DFT results

[DFT (r2SCAN)] CsRbO2 in C222_1: formation energy per atom = -1.12 eV per atom
[r²SCAN+rVV10] Mn2TlAsTe in Cmcm: largest site-resolved magnetic moment = 3.98 Bohr magnetons, μ_0M_s = 0.00 T, energy advantage of parallel spin alignment over the best alternative arrangement = -408 meV per magnetic atom
[DFT-PBE] SrFe2O6 in P-31m: magnetization M = 0.00 μB per atom
[r²SCAN+U] Cr2ZrO8 in P-3m1: calculated density = 3.23 g/cm3, ΔE vs. competing phases = -5 meV atom⁻¹